Calculated properties

Formula & Space group & Case & Theory & Remark & Result \\
\hline
H/diamond(100), coverage 11.9 H nm⁻², adsorbed on the clean 2×1 reconstruction with symmetric dimers & - & reaction 1/2 H2(g) → H(surface), 1.01 nm^2 surface supercell & HSE06//r2SCAN+rVV10 & r2SCAN+rVV10 missed its lab check on metals; r2SCAN+rVV10's magnetism here may be an artefact & avg. reaction energy, zero to current coverage -2.07 eV; mean energy of reaction for raising the coverage from 7.9 per nm² to this value -1.98 eV \\
a-In-Ga-O (cation ratio In:Ga = 3:1) & - & O atom (neighbours Ga at 1.89 Å (which has 3 O), In at 2.22 Å (5 O), In at 2.27 Å (6 O), In at 2.36 Å (5 O); 2.65 Å from the defect) at an O vacancy (charge +1; the missing O was bonded to 3 In and 1 Ga; nearest metals Ga at 1.8 Å, In at 2.3 Å, In at 2.4 Å, In at 3.2 Å and In at 3.7 Å) & HSE06 on r2SCAN geometries & a learned potential made the glass; it may ionize in a larger cell; this form is never the stable one in HSE06 & atomic s spin population ρ$_{s}$ in the PAW sphere 0.010 electrons; p-electron spin moment of the atom within its PAW sphere 0.054 electrons \\
gas-phase dissociative electron attachment e⁻ + SiEtCl3 → SiEtCl2⁻ + Cl & - & - & ωB97M-V//ωB97X-D3(BJ) & not checked against measurements & 0 K thermochemical threshold energy 2.59 eV \\
wurtzite aluminium nitride & No. 186 & P-for-Al substitution (PAl), charge -1, spin 1/2, about Cs symmetry, nucleus: N with 1 P at 1.77 Å and 3 Al at 1.88 to 1.95 Å, 1.77 Å from the atom with the most spin, mean of 2 alike & r2SCAN on HSE06 geometries & this charge is never the stable one; in a test radical the isotropic part was over 25% off the all-electron value & isotropic hyperfine parameter A$_{iso}$ of ¹⁴N 5.08 MHz; nitrogen-14 anisotropic hyperfine parameter (A∥ − a)/2 2.44 MHz \\